Formula	Symmetry	Case	Method	Remark	Result
B1 yttrium mononitride	-	-	r2SCAN meta-GGA	-	modulus of rigidity (Hill average) 128.7 GPa; VRH Young's modulus 308.2 GPa; c<sub>11</sub> 335.4 GPa; c<sub>12</sub> 87.21 GPa; c<sub>44</sub> 131.8 GPa
Rb3NbO4	I-42m	-	SevenNet-l3i5+D3(BJ) (machine-learned potential)	-	modulus of rigidity (Hill average) 7.01 GPa; VRH Young's modulus 19.70 GPa; c<sub>11</sub> 46.39 GPa; c<sub>12</sub> 30.47 GPa; c<sub>13</sub> 30.45 GPa; c<sub>33</sub> 37.51 GPa
orthorhombic Zr<sub>2</sub>Co<sub>2</sub>Cu	Immm, no. 71	-	PET-OMat-S (machine-learned potential)	-	modulus of rigidity (Hill average) 36.70 GPa; VRH Young's modulus 101.5 GPa; Poisson's ratio (Voigt–Reuss–Hill average) 0.383; v<sub>L</sub> (polycrystal) 4.966 km s⁻¹; polycrystalline shear wave velocity 2.165 km s⁻¹; Debye temperature (elastic) 292.4 K
tetragonal Mn<sub>5</sub>Mo<sub>2</sub>	I4/mmm, no. 139	-	PET-OMat-S (machine-learned potential)	-	modulus of rigidity (Hill average) 66.10 GPa; VRH Young's modulus 171.5 GPa; c<sub>11</sub> 209.9 GPa; c<sub>12</sub> 142.4 GPa; c<sub>13</sub> 93.15 GPa; c<sub>33</sub> 201.0 GPa
La6GeBi2	Amm2	-	SevenNet-0 (machine-learned potential)	doubtful	modulus of rigidity (Hill average) 8.10 GPa; VRH Young's modulus 22.96 GPa; Poisson's ratio (Voigt–Reuss–Hill average) 0.417; v<sub>L</sub> (polycrystal) 2.795 km s⁻¹; polycrystalline shear wave velocity 1.055 km s⁻¹; Debye temperature (elastic) 110.5 K
tetragonal CsNa<sub>2</sub>BiSe<sub>4</sub>	I-42m, no. 121	-	PET-OMat-S (machine-learned potential)	-	modulus of rigidity (Hill average) 6.43 GPa; VRH Young's modulus 16.94 GPa; c<sub>11</sub> 32.22 GPa; c<sub>12</sub> 15.18 GPa; c<sub>13</sub> 9.47 GPa; c<sub>33</sub> 16.63 GPa
trigonal Co<sub>3</sub>NiGa<sub>2</sub>	P-3m1, no. 164	-	PET-OMat-S (machine-learned potential)	-	modulus of rigidity (Hill average) 62.26 GPa; VRH Young's modulus 167.5 GPa; c<sub>11</sub> 322.3 GPa; c<sub>12</sub> 135.9 GPa; c<sub>13</sub> 90.94 GPa; c<sub>33</sub> 346.9 GPa
hexagonal ScAgO<sub>2</sub>	P6<sub>3</sub>/mmc, no. 194	at the lattice parameters of LuAgO<sub>2</sub>	DFT (PBEsol)	-	modulus of rigidity (Hill average) 40.15 GPa; VRH Young's modulus 103.0 GPa; c<sub>11</sub> 132.3 GPa; c<sub>12</sub> 31.11 GPa; c<sub>13</sub> 44.92 GPa
cubic Sc<sub>4</sub>SnTe<sub>3</sub>	Pm-3m, no. 221	at the lattice parameters of Sc<sub>4</sub>GeTe<sub>3</sub>	MACE-MPA-0 (machine-learned potential)	-	modulus of rigidity (Hill average) 38.85 GPa; VRH Young's modulus 98.35 GPa; c<sub>11</sub> 175.1 GPa; c<sub>12</sub> 17.46 GPa; c<sub>44</sub> 23.15 GPa; Poisson's ratio (Voigt–Reuss–Hill average) 0.266
trigonal thallous sulfide	P-3m1, no. 164	-	DFT (PBEsol)	doubtful: it relaxed to a cell whose proportions differ from the given one's by over 8%	modulus of rigidity (Hill average) 9.51 GPa; VRH Young's modulus 24.63 GPa; c<sub>11</sub> 39.27 GPa; c<sub>12</sub> 9.84 GPa; c<sub>13</sub> 16.74 GPa; c<sub>33</sub> 20.67 GPa
rhombohedral NaScSSe	R3m, no. 160	-	SevenNet-0 (machine-learned potential)	-	modulus of rigidity (Hill average) 23.44 GPa; VRH Young's modulus 60.22 GPa; c<sub>11</sub> 89.68 GPa; c<sub>12</sub> 32.12 GPa; c<sub>13</sub> 27.24 GPa; c<sub>33</sub> 70.85 GPa
Mg2Y2Pt3	R-3m	-	PET-OMat-S (machine-learned potential)	-	modulus of rigidity (Hill average) 24.86 GPa; VRH Young's modulus 68.02 GPa; c<sub>11</sub> 129.7 GPa; c<sub>12</sub> 83.21 GPa; c<sub>13</sub> 56.88 GPa; c<sub>33</sub> 125.1 GPa
tetragonal Mg<sub>4</sub>Ta<sub>2</sub>Ni<sub>3</sub>Pd<sub>3</sub>	P4/mmm, no. 123	-	PET-OMat-S (machine-learned potential)	-	modulus of rigidity (Hill average) 43.81 GPa; VRH Young's modulus 116.1 GPa; c<sub>11</sub> 154.6 GPa; c<sub>12</sub> 69.61 GPa; c<sub>13</sub> 102.3 GPa; c<sub>33</sub> 138.9 GPa
trigonal Ga<sub>4</sub>Al<sub>2</sub>PSb<sub>5</sub>	P3m1, no. 156	-	SevenNet-0 (machine-learned potential)	-	modulus of rigidity (Hill average) 18.18 GPa; VRH Young's modulus 48.36 GPa; c<sub>11</sub> 71.65 GPa; c<sub>12</sub> 36.12 GPa; c<sub>13</sub> 32.77 GPa; c<sub>33</sub> 80.73 GPa
tetragonal Hf<sub>5</sub>CoZn<sub>4</sub>	P4/mmm, no. 123	-	PET-OMat-S (machine-learned potential)	-	modulus of rigidity (Hill average) 33.47 GPa; VRH Young's modulus 91.92 GPa; c<sub>11</sub> 157.8 GPa; c<sub>12</sub> 102.3 GPa; c<sub>13</sub> 106.8 GPa; c<sub>33</sub> 141.4 GPa
monoclinic SrScAgTe<sub>3</sub>	P2<sub>1</sub>/m, no. 11	-	DFT (PBEsol)	-	modulus of rigidity (Hill average) 17.58 GPa; VRH Young's modulus 45.93 GPa; Poisson's ratio (Voigt–Reuss–Hill average) 0.307; v<sub>L</sub> (polycrystal) 3.220 km s⁻¹; polycrystalline shear wave velocity 1.700 km s⁻¹